Calculated properties

| Formula | Symmetry | Case | Theory | Remark | Surface energy γ [J/m2] |
|---|---|---|---|---|---|
| CdSnGe2O6 | C2/c | (001) surface, 7.9 Å film | hybrid DFT (HSE06) | doubtful: it includes the strain energy of another functional's geometry | 0.8 |
| ordered GeS<sub>0.5</sub>Te<sub>0.5</sub> | P2<sub>1</sub>/m | (010) slab, 6.0 Å thin film | DFT-PBEsol | - | 0.4 |
| rubidium platinum arsenide (Rb<sub>2</sub>PtAs<sub>2</sub>) | Cmcm | (100) slab, 9.9 Å thin film | DFT-PBEsol | - | 0.3 |
| TaSn2 | I4/mcm | (101) surface, 10.8 Å film | r2SCAN+SOC | - | 1.1 |
| magnesium vanadium oxide (Mg<sub>2</sub>V<sub>3</sub>O<sub>8</sub>) | C2/m | (100) slab, 4.9 Å thin film | DFT (r2SCAN) | - | 1.2 |
| indium copper oxide (InCu<sub>3</sub>O<sub>2</sub>) | Cmce | (110) slab, 11.4 Å thin film | r2SCAN+rVV10 | - | 0.7 |
| intermetallic TaCu<sub>2</sub>Al | P4/mmm | (110) slab, 4.0 Å thin film | hybrid DFT (HSE06) | doubtful: it includes the strain energy of another functional's geometry | 1.8 |
| intermetallic Mg<sub>3</sub>RhAg<sub>2</sub> | P4/mmm | (101) slab, 9.1 Å thin film | MS1 | doubtful: it includes the strain energy of another functional's geometry | 1.4 |
| B2 AgSc | Pm-3m | (110) slab, 7.2 Å thin film | DFT (LDA) | doubtful: it includes the strain energy of another functional's geometry | 1.5 |
| intermetallic LuAgSn | P6<sub>3</sub>mc | (10-10) slab, 8.0 Å thin film | HISS | doubtful: it includes the strain energy of another functional's geometry | 1.3 |
| strontium tantalum oxide (SrTa<sub>2</sub>O<sub>6</sub>) | C2/m | (010) slab, 7.7 Å thin film | hybrid DFT (HSE06) | - | 0.9 |
| intermetallic Ba<sub>5</sub>Sr<sub>4</sub>Mg | P4/mmm | (110) slab, 12.3 Å thin film | PET-OMat-S (machine-learned potential) | - | 0.3 |
| sodium lithium strontium phosphide (Na<sub>2</sub>Li<sub>2</sub>SrP<sub>2</sub>) | R-3m | (11-20) slab, 8.8 Å thin film | r2SCAN+D3(BJ)-ATM | - | 0.8 |
| titanium tungsten silicide (TiWSi<sub>4</sub>) | C2/m | (100) slab, 13.6 Å thin film | optPBE-vdW | doubtful: it includes the strain energy of another functional's geometry | 1.2 |
| ZrNiCuAl | P-6m2 | (11-20) surface, 4.1 Å film | DFT (r2SCAN) | - | 2.0 |
| Co2Pt5Ni3 | C2/m | (100) surface, 12.2 Å film | PET-OMat-S (machine-learned potential) | - | 2.3 |